First-principles data

monoclinic MnGaIrO6 (#15)
functional: r²SCAN+U
elastic constant (C44): 87.8 GPa
elastic constant (C55): 92.3 GPa
elastic constant (C66): 89.0 GPa
elastic constant (C15): 61.7 GPa
elastic constant (C25): 16.8 GPa
elastic constant (C35): 45.4 GPa

orthorhombic Fe2Pd3Pt3 (#47)
functional: DFT-r2SCAN
elastic constant (C44): 102 GPa
elastic constant (C55): 104 GPa
elastic constant (C66): 108 GPa

orthorhombic Y3Cu4Zn2 (#38)
functional: DFT-r2SCAN
elastic constant (C11): 114 GPa
elastic constant (C12): 74.4 GPa
elastic constant (C13): 74.7 GPa
elastic constant (C22): 119 GPa
elastic constant (C23): 60.8 GPa
elastic constant (C33): 119 GPa

olivine-type Mg2SiS4
functional: DFT-r2SCAN
elastic constant (C44): 33.0 GPa
elastic constant (C55): 30.6 GPa
elastic constant (C66): 30.5 GPa

monoclinic Sc3RhSi3 (#12)
functional: DFT-r2SCAN
elastic constant (C46): -0.7 GPa

monoclinic MgVSi2O6 (#15)
functional: r²SCAN+U
elastic constant (C11): 203 GPa
elastic constant (C12): 102 GPa
elastic constant (C13): 89.7 GPa
elastic constant (C22): 206 GPa
elastic constant (C23): 80.4 GPa
elastic constant (C33): 235 GPa

orthorhombic Sr3Sb2O (#63)
functional: r²SCAN+rVV10
elastic constant (C44): 23.2 GPa
elastic constant (C55): 17.1 GPa
elastic constant (C66): 31.1 GPa

(NH4)2Mn3(P2O7)2·2H2O (P21/c)
functional: r²SCAN+U+rVV10
elastic constant (C11): 91.9 GPa
elastic constant (C12): 36.5 GPa
elastic constant (C13): 53.7 GPa
elastic constant (C22): 78.9 GPa
elastic constant (C23): 40.4 GPa
elastic constant (C33): 89.5 GPa